Calculations on cubic intermetallic NaIn₃ (No. 225) with PET-OMat-S (machine-learned potential) yield a bulk modulus of 33 GPa.
With HSE06@PBE, we obtain for the (110) surface of Si3C2Ge (C2221) (13.6 Å film) a calculated band gap of 1.1 eV.
Calculations on a neutral vacancy on the silicon sublattice (VSi) (site 5 of 8) in trigonal Ge1 Si2 (No. 156) (48-atom simulation cell, Ge-rich chemical potentials) with PET-MAD-S 1.6 (machine-learned potential) yield a formation energy of 3.6 eV.
Calculations on the (001) surface of CuAuSn (I4/mmm) (13.0 Å film) with DFT-PBE yield a surface energy of 0.6 J/m2.
Calculations on cubic Ge4 Si1 Sn3 (No. 215) with DFT-PBE (remark: doubtful) yield a density of states within about 0.4 eV of the Fermi level of 0.064 states/eV per atom.
With TPSS, we obtain for a (0001)-oriented α-quartz SiO₂ surface (No. 154) (5.5 Å thin film) an ionization energy of 8.3 eV. Measurements on SiO2 (amorphous) find an ionisation energy of 9.4 eV.
With DFT-PBEsol, we obtain for a (110)-oriented surface of orthorhombic SnPtS₄ (tin platinum sulfide) (No. 74) (7.6 Å thin film) a calculated smallest direct gap of 0.524 eV.
Calculations on Sn substituting for In in InGaAl2N4 (R3m) (1 in 4) with DFT-PBE yield a lattice constant a of 3.244 Å, a lattice constant c of 32.30 Å, a mean distance from the doped site to its 4 nearest neighbours of 2.105 Å and a change in volume per atom of 0.430 %.
With PET-OMat-S (machine-learned potential), we obtain for a neutral vacancy on the titanium sublattice (VTi) (site 1 of 3) in monoclinic C2 N3 Ti5 (No. 12) (relative to the pure elements, supercell of 30 atoms) a formation energy of 4.7 eV.
With DFT-PBEsol, we obtain for nickel-site platinum (PtNi) in cubic intermetallic NiMg (No. 221) (1 out of 16) a lattice constant a of 3.019 Å, a mean distance from the doped site to its 8 nearest neighbours of 2.649 Å and a change in volume per atom of 0.988 %.
Calculations on a neutral vacancy on the antimony sublattice (VSb) (site 1 of 2) in orthorhombic Al2 As1 Sb1 (No. 21) (relative to the pure elements, supercell of 24 atoms) with PW91 (remark: doubtful: it includes the strain energy of another functional's geometry) yield a formation energy of 3.1 eV.
With PBEsol+D3, we obtain for a neutral gallium self-interstitial (Gaᵢ) in trigonal Ga1 In3 S1 Se3 (No. 156) (relative to the pure elements, supercell of 32 atoms) (remark: doubtful: it includes the strain energy of another functional's geometry) a formation energy of 1.0 eV.
With DFT-PBEsol, we obtain for the (001) surface of wolframite-type ScNbO4 (P2/c) (7.6 Å film) an electron affinity of 3.8 eV.
With DFT-r2SCAN, we obtain for a free-standing 2D crystal of monoclinic Hf2 S4 Se2 Zr1 (No. 12) (1 ML) an ionization energy of 6.3 eV.
With DFT-PBEsol, we obtain for orthorhombic FeB (iron boride) (No. 62) a net magnetic moment of 0.6 μB/atom. As measured, FeB (Pnma) has a saturation moment per atom of 0.56 μB (FeB type, bulk magnetic measurements).
Calculations on the (11-20) surface of Cd2SeTe (R3m) (8.9 Å film) with HSE06@PBE yield an electron affinity of 3.9 eV.